Computed values

compound & case & theory & remark & adsorption energy before reaction (negative if bound) [eV] & reaction energy from the separated reactants to the product [eV] \\
\hline
Si(100)-(2×1):F with one F on each dimer atom & etch step (*Ge)2SiF2 + HF(g) → (*Ge)SiF3 + *GeH (HF breaking the Si-Ge back bond; once the site has reacted with 1 F2; Ge in place of two of the site's Si neighbours), 1.18 nm² cell & ωB97M-V//r²SCAN+rVV10 with a CCSD(T) cluster correction & not checked against measurements & -0.30 & -1.10 \\